rSCAN gives W substituting for Al in Ti3Al (space group P63/mmc) (1 in 6) (remark: doubtful: it includes the strain energy of another functional's geometry) an energy of substitution of 2.11 eV.

MS0 gives Te on the Ga site in SC16 GaAs (space group Pa3̄) (1 in 32) (remark: doubtful: it includes the strain energy of another functional's geometry) an energy of substitution of 1.83 eV.

DFT-HSE06 predicts that Cu on the Ag site in Mg₄Pt₂Ag (space group R3̄m) (1 in 4) (remark: doubtful: it includes the strain energy of another functional's geometry) has an energy of substitution of 0.20 eV.

MS-PBEl predicts that Ti substituting for Hf in VHf2TaC4 (space group R-3m) (1 in 8) (remark: doubtful: it includes the strain energy of another functional's geometry) has an energy of substitution of 0.16 eV.

DFT-r2SCAN gives Sn on the P site (next to 4 Al) in GaAl₅N₃P₃ (space group P3m1) (1 in 12) (remark: doubtful) an energy of substitution of 3.62 eV.

DFT-HSE06 predicts that Ir substituting for Sn in Sr2SnO4 (space group Cmce) (1 in 4) (remark: doubtful) has an energy of substitution of 3.09 eV.

DFT-PBEsol gives Ni on the Ir site (next to 2 In and 10 Ir) in Ir₈In (space group I4/mmm) (1 in 24) an energy of substitution of -0.17 eV.

OFR2 gives Br substituting for N in zinc-blende GaN (space group F-43m) (1 in 16) (remark: doubtful: it includes the strain energy of another functional's geometry) an energy of substitution of 5.18 eV.

DFT-HSE06 predicts that Mg on the In site (site 2 of 2) in ordered In₀.₄Al₀.₆P₀.₂As₀.₈ (space group R3m) (1 in 8) (remark: doubtful: it includes the strain energy of another functional's geometry) has an energy of substitution of 0.13 eV.

optPBE-vdW gives Al substituting for In (site 1 of 2) in Cu2HgIn2S5 (space group P1) (1 in 8) (remark: doubtful: it includes the strain energy of another functional's geometry) an energy of substitution of -1.35 eV.

DFT-PBEsol gives Cd on the In site in ordered In₀.₅Ga₀.₅As₀.₅Sb₀.₅ (space group P3m1) (1 in 9) an energy of substitution of 0.49 eV.

r2SCAN+SOC gives In substituting for Ga in HfCuGaAl (space group Pmmm) (1 in 8) (remark: doubtful: it includes the strain energy of another functional's geometry) an energy of substitution of 0.77 eV.